- MgZn4Se2Te3 (R3m), -2% uniaxial strain along [1-100]: r²SCAN min. optical phonon freq. at Γ (imag. as negative) 27.86 cm-1
- VNi (Pm-3m, cubic): MS-B86bl (remark: doubtful) formation energy from the elements -0.06 eV/atom